{"compound": "[Ni(C2H4NO2)(H2O)4]+ in water", "system": "octahedral, triplet, ligand bound by 1 O on N and 1 carbonyl O, protonated at amide N; ligand, in any protonation state: acetohydroxamate", "method": "B3LYP-D4/C-PCM with no outer waters", "remark": "a structure keeps a stray imaginary mode", "bond length from Ni to the ligand's O on N [Å]": 2.017, "bond length from Ni to the ligand's carbonyl O [Å]": 2.044, "shortest bond distance between nickel and an aqua ligand [Å]": 2.104, "longest Ni–O(H2O) bond [Å]": 2.126}